First-principles data

AuIn2Sn2Sb (R-3m) by rMS-RPBEl (remark: doubtful) → density of states within about 0.2 eV of the Fermi level 0.395 states/eV per atom